{"compound": "Ge(100)-(2×1), with one OH and one H on each dimer, and every OH on the same side of the row", "system": "etch step (*Ge)2(*GeH)Ge(OH) + HF(g) + H2O(g) → (*Ge)(*GeH)GeF(OH) + *GeH + H2O(g) (HF breaking the Ge-Ge back bond, with H2O as the proton's relay), at the Ge that starts bonded to O at 1.80, Ge at 2.44, Ge at 2.45 and Ge at 2.52 Å, whose 2.44 Å bond breaks, 1.28 nm² cell", "method": "r2SCAN+rVV10", "Ge-F distance at the transition state (a bond that the reaction forms) [Å]": 1.84, "O-H distance at the transition state (a bond that the reaction forms) [Å]": 1.00, "Ge-H distance at the transition state (a bond that the reaction forms) [Å]": 1.85, "F-H distance at the transition state (a bond that the reaction breaks) [Å]": 1.52, "O-H distance at the transition state (a bond that the reaction breaks) [Å]": 1.20, "Ge-Ge distance at the transition state (a bond that the reaction breaks) [Å]": 3.48}